{"formula": "amorphous 3:1:1 indium-gallium-zinc oxide", "case": "O atom (neighbours Zn at 2.01 Å (which has 4 O), In at 2.15 Å (5 O), Zn at 2.22 Å (4 O), In at 2.22 Å (4 O); 3.47 Å from the defect) at an O vacancy (charge +1; the missing O was bonded to 4 In; nearest metals In at 2.1 Å, In at 2.2 Å, In at 2.5 Å, In at 2.6 Å and In at 3.6 Å)", "xc": "HSE06 on r2SCAN geometries", "remark": "a learned potential made the glass; the structure isn't a minimum in HSE06; this form is never the stable one in HSE06", "l = 0 component of the spin population in the atom's PAW augmentation sphere [electrons]": 0.010, "p component of the local spin magnetization in the PAW sphere [electrons]": 0.092}